Computed values

Task: estimate the DFT-PBEsol result for a two-dimensional crystal of WMoS3Te (under an in-plane biaxial strain of +3.2%).
Answer: electron effective mass 0.37 m_e

Task: estimate the DFT-PBEsol result for PbLaZnNbO6 (space group #146) (remark: doubtful).
Answer: electron effective mass 1.36 m_e